First-principles data

inverse Heusler AlFeMn₂ (space group F4̄3m) was studied in MACE-MPA-0 (machine-learned potential), where its polycrystalline shear modulus in the Voigt-Reuss-Hill approximation equals 64.99 GPa, its Hill Young's modulus EH equals 166.6 GPa, its C11 equals 166.6 GPa, its C12 equals 107.5 GPa, its C44 equals 109.3 GPa and its VRH Poisson's ratio equals 0.282.